compound & system & functional & remark & intrinsic coercive field from the path's steepest slope (forward) [MV/cm] & intrinsic coercive field from the path's steepest slope (backward) [MV/cm] \\
\hline
polar orthorhombic ZrO$_2$ (space group Pca2_1) with 6.25% of the cations replaced by Ge and 6.25% by Ti & zero external stress, single Zr$_{28}$Ge$_2$Ti$_2$O$_{64}$ SQS cell, concerted ferroelectric switching by O migration across the cation layers via Pbcm & DFT (LDA) & the same calculation in r2SCAN+rVV10 missed its lab check; the polar phase is strongly distorted; real films switch at far lower fields & 15.4 & 13.8 \\